Calculated properties

With r²SCAN, we obtain for PtGaTaO6 [P42nm] a static k value of 17.8.
With HSE06 + spin-orbit coupling, we obtain for holes in RbY(SeO3)Cl2 [P-1] (remark: The holes are so heavy that they may hop rather than move in bands, which the calculation assumes) a Seebeck coefficient at 900 K and a carrier concentration of 1e+18 cm⁻³ of 831 μV/K, a Seebeck coefficient at 900 K and a carrier concentration of 1e+19 cm⁻³ of 632 μV/K, a Seebeck coefficient at 900 K and a carrier concentration of 1e+20 cm⁻³ of 434 μV/K and a Seebeck coefficient at 900 K and a carrier concentration of 1e+21 cm⁻³ of 238 μV/K.
With r²SCAN, we obtain for HfH2S [R3m] (at 300 K) a 50% quantile of the κ$_L$-weighted phonon frequency distribution for a 100 nm grain size of 110 cm^-1 and a 90% quantile of the κ$_L$-weighted phonon frequency distribution for a 100 nm grain size of 171 cm^-1.
Calculations on Mg$_2$Co$_3$O$_8$ [P$\bar{1}$, triclinic] (temp. 600 K) with r2SCAN+U yield a 50% thermal conductivity accumulation frequency of 110 cm^-1 and a 90% thermal conductivity accumulation frequency of 235 cm^-1.
Calculations on n-type conduction in perovskite YScO$_3$ with r2SCAN + spin-orbit coupling yield a Seebeck coefficient at 900 K and a carrier concentration of 1e+18 cm⁻³ of -862 μV/K, a Seebeck coefficient at 900 K and a carrier concentration of 1e+19 cm⁻³ of -663 μV/K, a Seebeck coefficient at 900 K and a carrier concentration of 1e+20 cm⁻³ of -465 μV/K and a Seebeck coefficient at 900 K and a carrier concentration of 1e+21 cm⁻³ of -269 μV/K.
With r²SCAN, we obtain for SrAu$_2$S$_4$ [I4$_1$/a, tetragonal] (temp. 600 K) a 50% thermal conductivity accumulation frequency of 34 cm^-1 and a 90% thermal conductivity accumulation frequency of 69 cm^-1.
Calculations on n-type conduction in RbGeBr$_3$ [Pna2$_1$, orthorhombic] with r2SCAN + spin-orbit coupling yield a Seebeck coefficient at 900 K and a carrier concentration of 1e+18 cm⁻³ of -694 μV/K, a Seebeck coefficient at 900 K and a carrier concentration of 1e+19 cm⁻³ of -497 μV/K, a Seebeck coefficient at 900 K and a carrier concentration of 1e+20 cm⁻³ of -308 μV/K and a Seebeck coefficient at 900 K and a carrier concentration of 1e+21 cm⁻³ of -145 μV/K.
With HSE06 + spin-orbit coupling, we obtain for Ruddlesden-Popper Ba$_4$Zr$_3$S$_{10}$ [I4/mmm, tetragonal] an undoped electrical conductivity over relaxation time at 600 K of 0.00014 ×10¹⁸ per Ω m s and an undoped electrical conductivity over relaxation time at 900 K of 0.011 ×10¹⁸ per Ω m s.